DFT results

Formula  Space group  System  Functional  Remark  Result
aqueous cleavage of the In-O bond of In(OH)2(H2O)-OGa(OH)2(H2O) (a cluster model of an oxide of In, Ga, Zn or Sn, such as IGZO or ITO) by H3PO4  -  3 further explicit waters, etchant at 1 mol/L, a path on which the metal first binds the new group  ωB97M-V/SMD//B3LYP-D4  this method missed its lab check; the change with temperature is unreliable; the metal has fewer neighbors than in many solids, so may react far more easily than its film; the metal may hold too few waters; ωB97M-V's barriers on metals are below measured ones; forms with a further bridge, which can be much lower, were left out  Gibbs energy barrier at 80 °C (largest rise from the reactants or any minimum reached first) 49.1 kJ/mol; log10 of the Eyring rate per bond in s⁻¹ (80 °C, 1 mol/L of etchant) 5.6; Gibbs energy barrier at 160 °C (largest rise from the reactants or any minimum reached first) 49.9 kJ/mol; log10 of the Eyring rate per bond in s⁻¹ (160 °C, 1 mol/L of etchant) 6.9
surface reaction AlHCl2_ads → AlHCl_ads + Cl_ads on single-crystal Rh(111)  -  -  RPBE//rev-vdW-DF2  -  activation barrier from the adsorbed reactant 0.24 eV; energy of the transition state relative to the gas-phase reactant -1.69 eV
unsupported 6-cation-layer HfO2 (100) slab cleaved from the monoclinic P21/c phase  -  with 1 × (O replaced by 2 Cl) on each face per 27 Å² cell  one-shot HSE06 on r2SCAN+rVV10 orbitals and geometries  not checked against measurements  surface energy (mean of both faces, relative to the crystal and free HCl and H2O at 0 K) 1.08 J/m2; energy relative to the bulk monoclinic (P21/c) phase and free HCl and H2O at 0 K 306.4 meV per cation; energy change from the bare film (per O replaced by 2 Cl, taking up HCl and giving off H2O, negative if favorable) -1.262 eV; change in ionisation energy from the bare film (from the bulk band edge, mean of both faces) 0.68 eV
a 2-atom Ni cluster on monolayer h-BN  -  lowest form found, unreacted with the surface  r2SCAN+rVV10  this method missed its lab check  binding energy per atom against isolated adatoms (positive if bound) 1.02 eV; energy to detach one atom as an isolated adatom 2.03 eV; energy per atom relative to the bulk metal 3.18 eV; binding energy per atom against free atoms (positive if bound) 1.67 eV
(2×1)-reconstructed Si(100) surface with each dimer atom capped by one H  -  intact adsorbed NbCl5, coverage 0.85 per nm²  r2SCAN on r2SCAN+rVV10 geometries  -  shift of the vacuum level by the adsorbate (relative to the adsorbate-free surface) 0.34 eV
gas-phase reaction CH3C(CH2)NC(CH3)NC(CH3)CH3 → CH3C(CH2)NCCH3 + CH3C(CH3)N  -  -  ωB97M-V//PBE0-D3(BJ)  not checked against measurements  reaction enthalpy at 298 K 334.8 kJ/mol
a free-standing (100) film of 6 cation layers cut from rock salt (Fm-3m) ZnO  -  bare  r2SCAN+rVV10  not checked against measurements  effective coordination number in cation layer 1 (counted from the surface, mean of both faces) 5.0; effective coordination number in cation layer 2 (counted from the surface, mean of both faces) 6.0; effective coordination number in cation layer 3 (counted from the surface, mean of both faces) 6.0
a-In–Ga–Zn–O with cation ratio In:Ga:Zn = 2:1:1  -  O atom (bonded to 1 In and 2 Ga; 3.88 Å from the defect) at interstitial H (charge -1; as H on metal; nearest metals In at 1.8 Å, In at 1.9 Å, Ga at 2.8 Å, In at 3.4 Å and Ga at 3.5 Å)  LAK on r2SCAN geometries  such values missed their lab check; a learned potential made the glass; usually not the lowest form at this charge  quadrupole coupling C_Q of ¹⁷O 4.17 MHz
Zr  P6_3/mmc  Cr_Zr at the (0001) I2 stacking fault  DFT-r2SCAN  -  distance from Cr to its nearest atom (on the site nearest the fault plane) 3.146 Å; distance from Cr to its nearest atom (far from the fault) 3.128 Å; relaxation volume (far from the fault) -7.2 Å³
the gas-phase abstraction Zn(C2H5)2 + OH → Zn(CH3CH)(C2H5) + H2O  -  -  r2SCAN-D4//ωB97X-D3(BJ)  the same calculation in ωB97M-V missed its lab check on activation energies  activation enthalpy at 298 K (from separated reactants, doublet path) -77.4 kJ/mol
perovskite SrTiO3/BaTiO3 (110) superlattice  -  1 and 1 cation planes in turn, stress-free, space group Pm, pseudocubic axes a ≤ b  PBEsol on r2SCAN+rVV10 geometries  not checked against measurements  mean Born effective charge of Sr along a 2.61 e; mean Born effective charge of Sr along b 2.61 e; mean Born effective charge of Sr along c 2.57 e; mean Born effective charge of Ba along a 2.77 e; mean Born effective charge of Ba along b 2.77 e; mean Born effective charge of Ba along c 2.74 e
a-In–Ga–Zn–O with cation ratio In:Ga:Zn = 1:1:2  -  In atom (bonded to 6 O; 3.65 Å from the defect) at an O vacancy (charge +2; the missing O was bonded to 1 In and 3 Zn; nearest metals In at 2.1 Å, Zn at 2.3 Å, Zn at 2.5 Å, Zn at 2.8 Å and Ga at 3.4 Å)  LAK on r2SCAN geometries  such values missed their lab check, which had only other elements; a learned potential made the glass  quadrupole coupling C_Q of ¹¹⁵In -286 MHz
a-Al2O3 with an OH site density of 7.2 sites/nm²  -  reaction Mo(CO)6 → Mo(CO)5* + CO at a full inhibitor layer of (dimethylamino)trimethylsilane (bound by SiMe3(NMe2) + H* → SiC3H9* + C2H7N; 2.7 per nm²), less one molecule per cell,, 1.11 nm² cell  r2SCAN+rVV10  one patch of a glass that a learned potential made; the slab has a lower form  reacting Mo-O distance at the transition state 2.81 Å; reacting Mo-C distance at the transition state 2.80 Å
alpha-quartz SiO2  -  point defect Pd_Si, net spin 0 μB at charge -2 and 1 μB at charge -3  DFT-r2SCAN  a lower electronic state was found; an unsure charge correction; one vibration describes it poorly; one charge would lose its carrier to a band; a lower state was found; from an extrapolated curve; such values missed their lab check  Huang Rhys factor (charge -3, from the geometry of charge -2) 59
splitting of the Si–Si bond of the SiGe model cluster SiH2(OH)-Si(SiH3)(GeH3)2 in water with OH⁻ as the etching species  -  3 further explicit waters, etchant at 1 mol/L, direct path with no adduct  PBE0-D3(BJ)/SMD//B3LYP-D4  this method missed its lab check  Gibbs energy barrier at 25 °C (largest rise from the reactants or any minimum reached first) 73.0 kJ/mol; log10 of the Eyring rate per bond in s⁻¹ (25 °C, 1 mol/L of etchant) 0.0
the reaction WHCl4* + H* → WCl4* + H2* on W(110)  -  -  optB88-vdW//rev-vdW-DF2  the same calculation in rev-vdW-DF2 missed its lab check; only an estimate, as no saddle converged  activation barrier from the separately adsorbed reactants 1.37 eV